Simulation summary

pre-reaction complex of the gas-phase protolysis VCl4 + CH3CH(CH3)OH → V(CH3CH(CH3)O)Cl3 + HCl, spin doublet | PBE0-D3(BJ)//ωB97X-D3(BJ) (remark: not checked against measurements) | enthalpy change from the free reactants at 298 K -50.8 kJ mol⁻¹
reactant complex of the gas-phase ligand exchange YCp3 + Al(CH3)3 → Y(CH3)Cp2 + Al(CH3)2Cp, S = 0 | ωB97M-V//ωB97X-D3(BJ) (remark: not checked against measurements) | enthalpy change from the free reactants at 298 K -43.7 kJ mol⁻¹
reactant complex of the gas-phase protolysis Pt(CH3)2(cod) + CH3CH2OH → Pt(CH3CH2O)(CH3)(cod) + CH4, singlet; cod: 1,5-cyclooctadiene | PBE0-D3(BJ)//ωB97X-D3(BJ) (remark: not checked against measurements) | enthalpy change from the free reactants at 298 K -28.5 kJ mol⁻¹
intermediate of the gas-phase protolysis PtCl2(CO)2 + CH3C(O)OH → Pt(CH3C(O)O)Cl(CO)2 + HCl, singlet state, with the old H-O and the new Pt-O as its only reacting bonds | r2SCAN-D4//ωB97X-D3(BJ) (remark: not checked against measurements) | enthalpy change from the free reactants at 298 K 13.6 kJ mol⁻¹
gas-phase adduct of MoOCl3F with HF preceding protonolysis to MoOCl2F2 and HCl, S = 0 | ωB97M-V//ωB97X-D3(BJ) (remark: not checked against measurements) | enthalpy change from the free reactants at 298 K -29.2 kJ mol⁻¹
intermediate of the gas-phase reaction Ru(C2H5)Cp(CO)2 + Si(OH)(CH3)(OSiH3)2 → Ru(OSi(CH3)(OSiH3)2)Cp(CO)2 + C2H6, singlet, in which the incoming O or N is bound to a CO's carbon, off the path; second reactant: a molecular model of a silanol beside a methyl; surface modeled: a low-k organosilicate | PW6B95-D3(BJ)//ωB97X-D3(BJ) (remark: not checked against measurements) | enthalpy change from the free reactants at 298 K 41.4 kJ mol⁻¹
the product complex of the gas-phase ligand exchange Ru(acac)2(CO)2 + Al(CH3)2Cl → Ru(acac)Cl(CO)2 + Al(acac)(CH3)2, singlet; acac: acetylacetonate | r2SCAN-D4//ωB97X-D3(BJ) (remark: not checked against measurements) | enthalpy change from the free reactants at 298 K -102.4 kJ mol⁻¹
gas-phase ScH2Cl···AlH3 adduct formed prior to ligand exchange to ScH3 and AlH2Cl, S = 0 | PBE0-D3(BJ)//ωB97X-D3(BJ) (remark: not checked against measurements) | enthalpy change from the free reactants at 298 K -192.7 kJ mol⁻¹